Simulation summary

compound  symmetry  system  theory  remark  surface energy [J/m2]
RuAl2  I4/mmm  (100) surface, 15.6 Å film  GGA-PBEsol  -  2.71
HfTa4C5  C2/m  (100) surface, 18.3 Å film  GGA-PBE  doubtful: it includes the strain energy of another functional's geometry  3.69
AlIn5As6  Cm  (010) surface, 6.4 Å film  GGA-PBEsol  -  0.60
C40 TaSi2  P6422  (0001) surface, 6.6 Å film  r²SCAN  doubtful: it includes the strain energy of another functional's geometry  2.48
PbSnBa2O6 (100)  I4/m  slab thickness = 8.9 Å  rVV10  doubtful: it includes the strain energy of another functional's geometry  1.18
TiSnS4  Imma  (110) surface, 10.2 Å film  PBE+rVV10L  doubtful: it includes the strain energy of another functional's geometry  0.38
Cr2WNbN2 (100)  P4/nmm  slab thickness = 6.0 Å  MACE-MPA-0 (machine-learned potential)  -  2.52
GdN  Fm-3m  (001) surface, 15.0 Å film  GGA-PBE  -  0.86
Li2LuMg (110)  Fm-3m  slab thickness = 5.0 Å  MACE-MPA-0 (machine-learned potential)  -  0.70
Ni2PdCo2 (110)  I4mm  slab thickness = 3.5 Å  DFT-LDA  -  2.60
Pd2PtFe3 (110)  P4/mmm  slab thickness = 5.8 Å  GGA-PBEsol  doubtful: it includes the strain energy of another functional's geometry  2.44
orthorhombic magnesium silicon nitride (010)  -  slab thickness = 16.2 Å  r²SCAN  -  2.19
CoGa3  P42/mnm  (100) surface, 6.3 Å film  GGA-PBE  -  1.45
W2C (tungsten semicarbide)  Pbcn  (010) surface, slab thickness = 6.0 Å  GGA-PBEsol  -  3.56
ZrTi3  P63/mmc  (0001) surface, 4.7 Å film  rev-vdW-DF2  doubtful: it includes the strain energy of another functional's geometry  1.82
Ti2ZrN3 (001)  Immm  slab thickness = 13.8 Å  DFT-LDA  doubtful: it includes the strain energy of another functional's geometry  3.22
GaCaLiAs2 (11-20)  P3m1  slab thickness = 8.3 Å  revPBE+D3(BJ)  doubtful: it includes the strain energy of another functional's geometry  0.99
Zn2CaSb2 (11-20)  P-3m1  slab thickness = 8.8 Å  GGA-PBEsol  -  0.54
Al2GaAs2P (11-20)  P3m1  slab thickness = 5.9 Å  GGA-PBEsol  -  0.87
Mg3Pd (111)  Pm-3m  slab thickness = 7.2 Å  DFT-LDA  doubtful: it includes the strain energy of another functional's geometry  1.04
MgHf (11-20)  P-6m2  slab thickness = 6.1 Å  GGA-PBE  -  1.32
NiTiSi (001)  P4/nmm  slab thickness = 6.2 Å  GGA-PBE  -  1.77
Zn2CaAsSb (11-20)  P3m1  slab thickness = 4.3 Å  r²SCAN  doubtful: it includes the strain energy of another functional's geometry  0.53
Ni2GeSi (010)  Pmc2_1  slab thickness = 17.2 Å  GGA-PBE  -  1.92